Calculated properties

## Zn3Al2Te6 (space group C2)
r²SCAN results
calculated bandgap energy: 1.91 eV

## HoRu2B2 (space group Fddd), (111) surface
r²SCAN results
work function Φ: 3.53 eV

## magnesium germanium diarsenide (space group I-42d), bands: hse06, direction: fastest, kelvin: 300, field: 100, length: 50, height: 0.55
ensemble Monte Carlo (on r²SCAN's valleys corrected by HSE06, with an input set by hand) results
remark: with an input chosen by hand
peak electron drift velocity: 1.77 10⁷ cm/s
field strength at which the electron drift velocity rises to 90% of its maximum: 7.3 kV/cm
electron peak-velocity field: 10 kV/cm
relative decrease in electron velocity between the peak-velocity field and twice that field: 40 %
electron drift velocity vd at E = 100 kV/cm: 0.43 10⁷ cm/s
average electron energy at 100 kV/cm: 0.597 eV

## zinc metagermanate ilmenite
r²SCAN results
maximum zone-center phonon frequency without the nonanalytic correction: 708 cm⁻¹
volume-normalised total infrared band strength in the range 770–1250 cm⁻¹: 0.00 km/mol per Å³

## BaCu2GeS4 (space group P3121)
strained cells' levels (r²SCAN, without spin-orbit coupling) results
hole deformation potential: 0.8 eV

## ZnGaAsS (space group R3m)
r²SCAN results
volumetric mass density: 4.72 g/cc
energy above the convex hull of competing phases: 41 meV per atom
E_coh: 3.20 eV atom⁻¹

## Ba5Bi3O (space group Pnma)
r²SCAN+rVV10 results
volumetric mass density: 6.16 g/cc
energy above the convex hull of competing phases: 55 meV per atom
E_coh: 3.94 eV atom⁻¹
D(EF): 0.79 per eV per atom

## HgSn2Bi2 (space group I4/mmm)
r²SCAN+rVV10 results
plasma frequency along the a axis: 4.55 eV
plasma frequency ωp along b: 4.55 eV
plasma frequency along the c axis: 3.21 eV
maximum plasma frequency over all directions: 4.55 eV

## NaCuZrSe3 (space group Pnma)
r²SCAN results
total magnetic moment per atom: 0.00 μB per atom

## LiSiB (space group P63mc)
r²SCAN results
r2SCAN high-frequency relative permittivity: 12.21

## Fe3Co7 (space group P4/mmm)
r²SCAN+rVV10 results
mean atomic volume: 11.1 Å³ per atom

## Ti2VO4 (space group C2/c), temperature: 300
r²SCAN+U results
four-phonon scattering fraction for heat-carrying modes at 300 K from the Boltzmann transport equation with r2SCAN+U: 5.0 %
phonon mean free path at 50% cumulative lattice thermal conductivity at 300 K (BTE, r2SCAN+U): 45.7 nm